HgZnSe2 (Pna21) by r2SCAN+rVV10 -> valence-band separation E$_{v1}$ − E$_{v2}$ 0.00 eV
Fr$_5$HCl$_4$ (Immm) by r2SCAN+rVV10 -> valence-band separation E$_{v1}$ − E$_{v2}$ 2.19 eV
RbSnSe2S (P-1) by r2SCAN+rVV10 -> valence-band separation E$_{v1}$ − E$_{v2}$ 0.50 eV
Mg(SCN)2·4H2O (P21/c) by r2SCAN+rVV10 -> valence-band separation E$_{v1}$ − E$_{v2}$ 0.00 eV